First-principles data

r2SCAN+rVV10 run on Fe4Co5Ni7 (P2/m), point defect V_Fe (q = 0) (site 4 of 4), supercell of 32 atoms finished: near-Fermi-level density of states (DOS, window half-width ≈ 0.4 eV) = 0.712 states/eV per atom, spin polarisation of the electronic states near the Fermi level = -62.65 %, total spin magnetic moment of the cell = 48.25 Bohr magnetons, largest atomic spin magnetic moment = 3.099 Bohr magnetons
N12 run on Fe3Ge (Pm-3m), Ti substituting for Ge, 1 in 8 (remark: doubtful) finished: near-Fermi-level density of states (DOS, window half-width ≈ 0.4 eV) = 0.960 states/eV per atom, spin polarisation of the electronic states near the Fermi level = -47.37 %, total spin magnetic moment of the cell = 48.57 Bohr magnetons, largest atomic spin magnetic moment = 2.096 Bohr magnetons
HSE run on MgScPt6 (P4/mmm) finished: near-Fermi-level density of states (DOS, window half-width ≈ 0.4 eV) = 0.579 states/eV per atom
optB86b-vdW run on HfRe3S4Te4 (R3m), point defect Hf_i (q = 0), supercell of 24 atoms finished: near-Fermi-level density of states (DOS, window half-width ≈ 0.4 eV) = 0.414 states/eV per atom
HSE06+D3(BJ) run on TiMo3S6Se2 (Pm) finished: near-Fermi-level density of states (DOS, window half-width ≈ 0.4 eV) = 0.200 states/eV per atom
WC run on TaVSi (P4/nmm) finished: near-Fermi-level density of states (DOS, window half-width ≈ 0.4 eV) = 0.558 states/eV per atom
WC run on La3Pd5Si (C2/m), point defect Pt_Pd (12-fold site), site fraction 1/20 finished: near-Fermi-level density of states (DOS, window half-width ≈ 0.4 eV) = 0.524 states/eV per atom
DFT-LDA run on HfZrO (Cmmm) finished: near-Fermi-level density of states (DOS, window half-width ≈ 0.4 eV) = 0.532 states/eV per atom
r²SCAN run on Ca2BiO4 (I4_1/amd), point defect Sb_Bi, site fraction 1/4 finished: near-Fermi-level density of states (DOS, window half-width ≈ 0.4 eV) = 0.245 states/eV per atom
r²SCAN run on Hf3TiSe6Te2 (P2/m), point defect S_Te, site fraction 1/4 (remark: doubtful: the cells may differ in a second way, such as a distortion that only some of them made, so their differences needn't come from the stated change) finished: near-Fermi-level density of states (DOS, window half-width ≈ 0.4 eV) = 0.208 states/eV per atom
optPBE-vdW run on CrFeAs (P-62m), point defect W_Cr, site fraction 1/9 (remark: not the ground state) finished: near-Fermi-level density of states (DOS, window half-width ≈ 0.4 eV) = 1.016 states/eV per atom, spin polarisation of the electronic states near the Fermi level = 18.90 %, total spin magnetic moment of the cell = 14.23 Bohr magnetons, largest atomic spin magnetic moment = 2.053 Bohr magnetons
HSE06+D3(BJ) run on NbMo3S7Se (Pm), point defect Se_Mo (q = 0) (next to 6 S), supercell of 24 atoms finished: near-Fermi-level density of states (DOS, window half-width ≈ 0.4 eV) = 0.104 states/eV per atom
r²SCAN run on Sr2Cu (Pnma) finished: near-Fermi-level density of states (DOS, window half-width ≈ 0.4 eV) = 0.795 states/eV per atom
GGA-PBEsol run on Ti2Cu3Al (P6_3/mmc), point defect V_Al (q = 0), supercell of 36 atoms finished: near-Fermi-level density of states (DOS, window half-width ≈ 0.4 eV) = 0.979 states/eV per atom, spin polarisation of the electronic states near the Fermi level = 22.05 %, largest atomic spin magnetic moment = 0.992 Bohr magnetons
r2SCAN+SOC run on Sr2Pd3InGe4 (C222), Al substituting for Ge (site 2 of 3), 1 in 12 finished: near-Fermi-level density of states (DOS, window half-width ≈ 0.4 eV) = 0.402 states/eV per atom
MGGAC run on Pd4Au2Ag (P1), point defect V_Ag (q = 0) (next to 2 Ag, 2 Au and 8 Pd), supercell of 28 atoms finished: near-Fermi-level density of states (DOS, window half-width ≈ 0.4 eV) = 0.995 states/eV per atom
r²SCAN run on Ni2HfGe2 (I4/mmm), point defect Cu_Ni, x_Cu = 25% finished: near-Fermi-level density of states (DOS, window half-width ≈ 0.4 eV) = 0.453 states/eV per atom
DFT-LDA run on MnPtCu2 (P4/mmm), neutral Pt vacancy, 32-atom cell finished: near-Fermi-level density of states (DOS, window half-width ≈ 0.4 eV) = 0.525 states/eV per atom, spin polarisation of the electronic states near the Fermi level = -41.23 %, total spin magnetic moment of the cell = 34.72 Bohr magnetons, largest atomic spin magnetic moment = 3.718 Bohr magnetons
GGA-PBEsol run on HfFe5 (F-43m), point defect Cu_Fe (16-fold site), site fraction 1/20 finished: near-Fermi-level density of states (DOS, window half-width ≈ 0.4 eV) = 0.931 states/eV per atom, spin polarisation of the electronic states near the Fermi level = -19.74 %, total spin magnetic moment of the cell = 35.85 Bohr magnetons, largest atomic spin magnetic moment = 2.820 Bohr magnetons
HSE12s run on Sr2AuIn6 (P-3m1), point defect Ag_In, site fraction 1/36 finished: near-Fermi-level density of states (DOS, window half-width ≈ 0.4 eV) = 0.458 states/eV per atom
r2SCAN+SOC run on ZrPtPdIn (F-43m), point defect Ge_In, site fraction 1/8 finished: near-Fermi-level density of states (DOS, window half-width ≈ 0.4 eV) = 0.516 states/eV per atom
HSE run on V5MoSi2 (P-4m2), point defect Ti_V (site 1 of 2), site fraction 1/20 finished: near-Fermi-level density of states (DOS, window half-width ≈ 0.4 eV) = 0.789 states/eV per atom
r²SCAN run on MnAuCuAl (F-43m) (remark: doubtful) finished: near-Fermi-level density of states (DOS, window half-width ≈ 0.4 eV) = 0.279 states/eV per atom, spin polarisation of the electronic states near the Fermi level = -19.29 %
r2SCAN+rVV10 run on ordered YGa0.75Al0.25 (Pmm2) finished: near-Fermi-level density of states (DOS, window half-width ≈ 0.4 eV) = 0.714 states/eV per atom
HSE run on Zr2InN (P63/mmc), Al substituting for In, 1 in 8 finished: near-Fermi-level density of states (DOS, window half-width ≈ 0.4 eV) = 0.319 states/eV per atom
r²SCAN run on Ba2Ag4Ga3Al (C222), neutral Ag vacancy (site 1 of 3), 30-atom cell finished: near-Fermi-level density of states (DOS, window half-width ≈ 0.4 eV) = 0.563 states/eV per atom
r2SCAN+SOC run on Ta2CuAl5 (P4/mmm), point defect V_Al (q = 0) (next to 8 Al and 4 Ta), supercell of 32 atoms finished: near-Fermi-level density of states (DOS, window half-width ≈ 0.4 eV) = 0.654 states/eV per atom
GGA-PBEsol run on HfCoNi4 (F-43m), point defect V_Co (q = 0), supercell of 24 atoms finished: near-Fermi-level density of states (DOS, window half-width ≈ 0.4 eV) = 1.207 states/eV per atom, spin polarisation of the electronic states near the Fermi level = -38.90 %, total spin magnetic moment of the cell = 6.374 Bohr magnetons, largest atomic spin magnetic moment = 1.541 Bohr magnetons
MGGAC run on Cs2TcF6 (P-3m1), point defect K_Cs, x_K = 25% finished: near-Fermi-level density of states (DOS, window half-width ≈ 0.4 eV) = 0.932 states/eV per atom
AM05 run on TiCo2NiSi5 (P3m1) finished: near-Fermi-level density of states (DOS, window half-width ≈ 0.4 eV) = 0.413 states/eV per atom
r²SCAN run on La2TiIr4P3 (P-4m2), point defect Ti_Ir (q = 0) (site 3 of 3), supercell of 30 atoms finished: near-Fermi-level density of states (DOS, window half-width ≈ 0.4 eV) = 0.602 states/eV per atom
r²SCAN run on BaLaRu2Ge2 (P4mm) finished: near-Fermi-level density of states (DOS, window half-width ≈ 0.4 eV) = 0.612 states/eV per atom